Within DFT (PBEsol), Y2LuScO6 in P-6m2 is found to have a θD from elastic constants of 470.5 K.